Within PBEsol, BaIrPtS2O4 in C2 (remark: doubtful) is found to have an average volume per atom of 17 Å³/atom.
Ir5RhAl6 in Cmmm was studied in r2SCAN+SOC, where its density of states N(E) averaged over approximately EF ± 0.4 eV equals 0.285 states/eV per atom.
A substitutional Fe impurity at the Ni site (next to 4 Co, 4 Ir and 4 Ni) in tetragonal MoIrCo3Ni3 in P-4m2 (substitution level 1/12) was studied in r²SCAN, where its density of states N(E) averaged over approximately EF ± 0.4 eV equals 0.958 states/eV per atom, its near-EF spin polarization equals -9.18 %, its total spin moment per cell equals 25.56 μ_B and its largest single-site spin moment (m_max) equals 2.871 μ_B.
monoclinic La3NTe3 in C2/m was studied in HSE06, where its calculated widest band gap in the vicinity of the Fermi level equals 1.816 eV and its calculated HOMO-LUMO gap equals 1.816 eV.
Within SCAN+rVV10, orthorhombic Sr2MgSb2 in Cmc21 is found to have a hole eff. mass (directional harmonic avg.) of 0.573 m₀.
The (100) surface of Ga3Al2P4Sb in Imm2 (7.9 Å film) was studied in r²SCAN, where its E_surf equals 0.8 J m⁻².
HfZrSiGeO8 in I-4m2 was studied in HSE06, where its elastic constant C44 equals 101.5 GPa, its formation energy referenced to the I-4m2 phases of Hf2SiGeO8 and Zr2SiGeO8 equals 0.617 meV atom⁻¹, its Hill-averaged Poisson ratio equals 0.303, its longitudinal acoustic velocity (polycrystalline average) equals 7.675 km/s, its polycrystalline shear wave velocity equals 4.077 km/s and its Debye characteristic temperature from elastic data equals 606.6 K.
The (101) surface of WRu3Si2 in P4/mmm (11.0 Å film) was studied in PET-OMat-S (machine-learned potential), where its E_surf equals 2.5 J m⁻².
Within HSEsol, a (11-20) slab of LaCrAs2 (around 8 Å in thickness, indices relative to the ordered structure's axes, outermost La exchanged for Y) is found to have a density of states N(E) averaged over approximately EF ± 0.2 eV of 0.153 states/eV per atom, a near-EF spin polarization of 20.21 % and a largest single-site spin moment (m_max) of 3.701 μ_B.
Within LDA (VWN), the (100) facet of tetragonal RuNiCuAl2 in I4mm (film 4.4 angstroms in thickness) (remark: doubtful: it includes the strain energy of another functional's geometry) is found to have an E_surf of 2.8 J m⁻².
Within SevenNet-0 (machine-learned potential), triclinic K4ThSe4 in P-1 is found to have an average volume per atom of 38 Å³/atom.
Within r²SCAN, Ge3Sn3Si2 in Cm is found to have a hole eff. mass (directional harmonic avg.) of 0.067 m₀ and a formation energy referenced to the I-42m phases of Ge3Si5 and Ge3Sn5 of 40.36 meV atom⁻¹.